In<sub>2</sub>Al<sub>3</sub>P<sub>5</sub> (I-4m2) was studied in r2SCAN, where its theoretical density equals 3.449 g/cm³, its mean distance to the closest neighbouring atom equals 2.412 Å, its a-axis lattice constant equals 3.985 Å, its c-axis length equals 28.23 Å and its mean bond length between the P site and its 4 nearest neighbours equals 2.444 Å.
NbRhCo<sub>3</sub>Ni (R3m) was studied in r2SCAN, where its theoretical density equals 9.709 g/cm³, its mean distance to the closest neighbouring atom equals 2.462 Å, its a-axis lattice constant equals 4.643 Å, its c-axis length equals 11.85 Å, its mean separation ⟨d⟩ between nickel and its 6 closest neighbors equals 2.387 Å and its mean separation ⟨d⟩ between cobalt and its 6 closest neighbors equals 2.344 Å.
BeCd<sub>4</sub>Se<sub>2</sub>Te<sub>3</sub> (Cm) was studied in SevenNet-l3i5 (machine-learned potential), where its volume equals 31 A^3/atom.
Within PBEsol, VAu (Pmma) (remark: without LO-TO splitting) is found to have a maximum zone-center phonon frequency (no LO-TO splitting) of 248 cm-1.
AgIn<sub>2</sub>AsTe<sub>2</sub> (I-4m2) was studied in HSE06 (remark: without LO-TO splitting), where its maximum zone-center phonon frequency (no LO-TO splitting) equals 208 cm-1.
LiSn<sub>2</sub>I<sub>5</sub> (C2) (-1% [100] uniaxial strain) was studied in AM05, where its volume equals 40 A^3/atom.
Rb<sub>2</sub>CaBr<sub>2</sub>I<sub>2</sub> (I4/mmm) was studied in rev-vdW-DF2 (remark: doubtful), where its directional harmonic mean hole mass ⟨1/m<sub>h</sub>*⟩⁻¹ equals 1.624 m0.
Within rev-vdW-DF2, TiIrCdAl (F-43m) (remark: doubtful: it includes the strain energy of another functional's geometry) is found to have an E<sub>form</sub> of -0.4 eV per atom.
Within r2SCAN, CsRbLi<sub>2</sub>Te<sub>2</sub> (P4mm) is found to have an E<sub>form</sub> of -1.3 eV per atom.
Hf3Pb (Pm-3m) was studied in r²SCAN+SOC, where its density of states N(E) averaged over approximately E<sub>F</sub> ± 0.2 eV equals 0.854 states/eV per atom.
Ba<sub>2</sub>CaNbO<sub>6</sub> (C2/m) (-4.5% [100] uniaxial strain) was studied in HISS, where its density of states N(E) averaged over approximately E<sub>F</sub> ± 0.2 eV equals 0.488 states/eV per atom, its strain energy E<sub>s</sub> equals 8.739 meV/atom and its uniaxial normal stress (compression negative) equals -5.835 GPa.
Ba3Sr5Pb16 (Pm) was studied in PBEsol, where its density of states N(E) averaged over approximately E<sub>F</sub> ± 0.4 eV equals 0.474 states/eV per atom.